Simulation summary

r2SCAN meta-GGA run on LaCeHgO2 (I4mm, #107) finished: site-projected magnetic moment of Ce = 0.88 Bohr magnetons, site-projected magnetic moment of Hg = 0.08 Bohr magnetons
r2SCAN+U run on CaCdCoF6 (P-31c, #163) finished: distance to the convex hull = 71 meV atom⁻¹, theoretical density = 4.35 g/cm3
r2SCAN+rVV10 run on Y6RuTe5 (C2/m, #12) finished: Y 4d projected DOS at the Fermi level (states/eV per Y atom) = 0.59, Ru 4d projected DOS at the Fermi level (states/eV per Ru atom) = 0.11, Te 5s projected DOS at the Fermi level (states/eV per Te atom) = 0.004, Te 5p projected DOS at the Fermi level (states/eV per Te atom) = 0.057
r2SCAN meta-GGA run on GaSnF5 (Immm, #71) finished: r²SCAN bandgap excluding SOC = 3.46 eV
r2SCAN meta-GGA run on V3NiAu (I4mm, #107) finished: V 3d projected DOS at the Fermi level (states/eV per V atom) = 0.92, Ni 3d projected DOS at the Fermi level (states/eV per Ni atom) = 0.57, Au 5d projected DOS at the Fermi level (states/eV per Au atom) = 0.11
r2SCAN meta-GGA run on LaGa2Al6 (P4/mmm, #123) finished: formation energy from the elements = -0.25 eV/atom
HSE06 hybrid DFT run on LaScSe2 (R-3m, #166) finished: calculated E_g = 0.00 eV
r2SCAN meta-GGA run on Ba3Pb2(BO3)3Cl (C2221) finished: effective mass of electrons along the crystallographic b axis = 1.2 mₑ, electron effective mass along [001] = 3.1 mₑ, electron effective mass along the a axis = 6.0 mₑ